compound & space group & system & functional & remark & result \\
\hline
Zn3N2 & Ia-3 & electrons & r2SCAN with spin–orbit coupling & The undoped crystal's own electrons and holes change the coefficient by 10 μV/K or more up to 10¹⁸ per cm³ at 600 K and up to 10¹⁹ at 900 K, and the second set's often at heavier doping and lower temperature too. Those values hang on the gap, and on giving electrons and holes the same relaxation time. r2SCAN usually makes a gap too narrow. HSE06 gives these bands a gap of 0.93 eV & Seebeck coefficient at 600 K (doping 1e+18 per cm³) -96 μV/K; Seebeck coefficient at 600 K (doping 1e+19 per cm³) -85 μV/K \\
Sb$_2$OTe$_2$ & C2/m & electron transport & HSE06 with spin–orbit coupling & - & Seebeck coefficient at 600 K (doping 1e+18 per cm³) -194 μV/K; Seebeck coefficient at 600 K (doping 1e+19 per cm³) -316 μV/K; Seebeck coefficient at 600 K (doping 1e+20 per cm³) -181 μV/K; Seebeck coefficient at 600 K (doping 1e+21 per cm³) -21 μV/K \\
Na$_6$WP$_4$ & P6$_3$mc & p-type transport & HSE06 with spin–orbit coupling & - & Seebeck coefficient at 600 K (doping 1e+18 per cm³) 766 μV/K; Seebeck coefficient at 600 K (doping 1e+19 per cm³) 568 μV/K; Seebeck coefficient at 600 K (doping 1e+20 per cm³) 370 μV/K; Seebeck coefficient at 600 K (doping 1e+21 per cm³) 175 μV/K \\
wurtzite InN & - & p-type transport & r2SCAN with spin–orbit coupling & The undoped crystal's own electrons and holes change the coefficient by 10 μV/K or more up to 10¹⁹ per cm³ at 300 K, up to 10²⁰ at 600 K and up to 10²⁰ at 900 K, and the second set's often at heavier doping and lower temperature too. Those values, of which some even have their sign reversed, hang on the gap, and on giving electrons and holes the same relaxation time. r2SCAN usually makes a gap too narrow. HSE06 gives these bands a gap of 0.68 eV & Seebeck coefficient at 600 K (doping 1e+18 per cm³) -85 μV/K; Seebeck coefficient at 600 K (doping 1e+19 per cm³) 0 μV/K; Seebeck coefficient at 600 K (doping 1e+20 per cm³) 277 μV/K; Seebeck coefficient at 600 K (doping 1e+21 per cm³) 140 μV/K \\